Calculated properties

hydrogenated amorphous silicon, with 10% H (modelled as H12Si108), one CO2 molecule, at one cell's bottleneck, in a ring of 16 Si atoms, centred 1.52 Å from the nearest atom of the undisturbed glass, closest contact C to H 1.97 Å, at the transition state by r²SCAN+rVV10 (remark: a learned potential made the glass; for the intact gas, which may also react with the glass) → guest harm. vib. freq. (highest, glass fixed) 2370 cm-1, 2nd highest harmonic eigenfrequency of the guest with the glass immobilised 1330 cm-1, 3rd highest harmonic vibrational wavenumber of the guest in the rigid glass 570 cm-1, 4th highest harmonic normal-mode frequency of the gas species with the glass network fixed 490 cm-1, 5th highest harmonic normal-mode frequency of the gas species with the glass network fixed 290 cm-1, 6th highest harmonic normal-mode frequency of the gas species with the glass network fixed 200 cm-1
low-density amorphous SiO₂, one CH4 molecule, at the top of the barrier for crossing a ring of 10 Si and 10 O at one periodic cell's bottleneck, centred 2.79 Å from the nearest atom of the undisturbed structure, closest gas–glass contact H–O 2.42 Å by r²SCAN+rVV10 (remark: the glass is a bond-switching model) → 13th highest harmonic normal-mode frequency of the gas species with the glass network fixed 120 cm-1